Simulation summary

DFT (r2SCAN) predicts that K₃AgCl₄ in #65 has an E_form of -1.8 eV/atom. DFT-PBEsol gives Rb2SCl6 in Fm-3m an E_form of -1.1 eV/atom. hybrid DFT (HSE06) predicts that Sn₄SSe₂Te in #12 has an E_form of -0.3 eV/atom. DFT-PBEsol predicts that BaYZnAg₃ in #9 has an E_form of -0.2 eV/atom. hybrid DFT (HSE06) gives ZrMo2C2 in Immm an E_form of -0.4 eV/atom. DFT-PBEsol predicts that CsScSe₂ in #166 has an E_form of -1.6 eV/atom. TM predicts that Ti2NbC2 in C2/c (remark: doubtful: it includes the strain energy of another functional's geometry) has an E_form of -0.8 eV/atom. rSCAN predicts that MgScPdIn in #216 has an E_form of -0.6 eV/atom. PET-OMAD-S (machine-learned potential) predicts that BeZn4S5 in I-4m2 has an E_form of -0.9 eV/atom. hybrid DFT (HSE06) predicts that Cd₃HgZn₂Se₆ in #8 has an E_form of -0.7 eV/atom. DFT-PBEsol gives SrMg₂La in #123 an E_form of -0.1 eV/atom. BEEF-vdW gives Ir₄In₄AlB in #12 an E_form of -0.3 eV/atom. DFT-PBEsol predicts that Hf₅TiIn₂ in #21 has an E_form of -0.2 eV/atom. MACE-MPA-0 (machine-learned potential) predicts that PbCaS₂ in #166 has an E_form of -1.3 eV/atom. AM05 gives Ga₅N₂P₂As in #160 (remark: doubtful: it includes the strain energy of another functional's geometry) an E_form of -0.2 eV/atom. hybrid DFT (HSE06) gives InFeBr₆ in #2 an E_form of -0.8 eV/atom. rMS-RPBEl predicts that Bi₂O₂Te (bismuth oxytelluride) in #139 has an E_form of -0.7 eV/atom. DFT (r2SCAN) predicts that In₃GaAlSb₅ in #160 has an E_form of -0.2 eV/atom. DFT-PBEsol gives SrZn₂Cl₅F in #8 an E_form of -1.8 eV/atom. DFT (LDA) predicts that LaAlS₂ in #11 (remark: doubtful: it includes the strain energy of another functional's geometry) has an E_form of -1.6 eV/atom. mBEEF predicts that Zr₂MoRh in #123 has an E_form of -0.5 eV/atom. MACE-MPA-0 (machine-learned potential) gives KP3 in I4/mcm an E_form of 0.2 eV/atom. r2SCAN+D3(BJ) predicts that LaAl₂LuO₆ in #156 has an E_form of -3.1 eV/atom. vdW-DF2 gives Ba₂AuAs in #225 an E_form of -1.2 eV/atom. DFT (LDA) gives RbCdTlCl₆ in #149 (remark: doubtful: it relaxed to a cell whose proportions differ from the given one's by over 8%) an E_form of -1.3 eV/atom. MS2 gives ZrCuSn in #186 (remark: doubtful: it includes the strain energy of another functional's geometry) an E_form of -0.5 eV/atom. HSE06+D3(BJ) predicts that Hf3Se5Te in P3m1 (remark: doubtful: it includes the strain energy of another functional's geometry) has an E_form of -1.4 eV/atom. SevenNet-0 (machine-learned potential) predicts that CoAgNi₄Ga₂ in #139 has an E_form of -0.1 eV/atom. PET-MAD-S 1.6 (machine-learned potential) predicts that HfNbP in #189 has an E_form of -1.1 eV/atom. DFT-PBEsol predicts that BeCd₄Se₃Te₂ in #44 has an E_form of -0.5 eV/atom. hybrid DFT (HSE06) gives Au₂Cu₂SnSb in #107 an E_form of -0.1 eV/atom. MS1 gives ZrTa2Ti3 in P4/mmm an E_form of 0.1 eV/atom.